We ran r2SCAN meta-GGA on a neutral Zn vacancy (VZn) (next to 8 La, 2 Pt and 4 Zn) in monoclinic La6PtZn5 [C2/m, no. 12] (36-site supercell) and found that its mean outward shift of the defect site's first shell of neighbours is -0.002 Å and its largest shift of a host atom is 0.104 Å.